the gas-phase dissociation FeCp2 → FeCp + Cp was studied in CCSD(T)//ωB97X-D3(BJ) (remark: not checked against measurements; some of this molecule's thresholds have a large triples correction; a ground state's spin is unsure), where its D_0 equals 4.97 eV.
the gas-phase dissociation Mo(NtBu)F → Mo(NtBu) + F was studied in CCSD(T)//ωB97X-D3(BJ) (remark: not checked against measurements; some of this molecule's thresholds have a large triples correction; a ground state's spin is unsure; spin-contaminated), where its D_0 equals 6.16 eV.
Within r2SCAN-D4//ωB97X-D3(BJ), the gas-phase dissociation Te(NHMe)(NEtMe) → Te(NHMe) + NEtMe (remark: not checked against measurements) is found to have a D_0 of 1.52 eV.
Within ωB97M-V//ωB97X-D3(BJ), the gas-phase dissociation Ni(OH)(hfac) → Ni(hfac) + OH (hfac: hexafluoroacetylacetonato) (remark: not checked against measurements) is found to have a D_0 of 3.36 eV.
the gas-phase dissociation V(O)Et3 → V(O)Et2 + C2H5 was studied in r2SCAN-D4//ωB97X-D3(BJ) (remark: not checked against measurements), where its D_0 equals 2.08 eV.
the gas-phase dissociation CoH(cod) → Co(cod) + H (cod: 1,5-cyclooctadiene) was studied in PBE0-D3(BJ)//ωB97X-D3(BJ) (remark: not checked against measurements; a ground state's spin is unsure), where its D_0 equals 2.61 eV.
the gas-phase dissociation VCpF → VF + Cp was studied in ωB97M-V//ωB97X-D3(BJ) (remark: not checked against measurements), where its D_0 equals 4.55 eV.
the gas-phase dissociation BMe2(hfac) → BMe(hfac) + CH3 (hfac: hexafluoroacetylacetonato) was studied in ωB97M-V//ωB97X-D3(BJ) (remark: not checked against measurements), where its D_0 equals 1.68 eV.